Computed values

With rev-vdW-DF2, we obtain for a 2D sheet of ordered Sn₀.₅Ge₀.₅Se₀.₇₅Te₀.₂₅ (space group Pm, monoclinic) (2-layer slab) (remark: doubtful) a VBM depth below vacuum of 4.4 eV.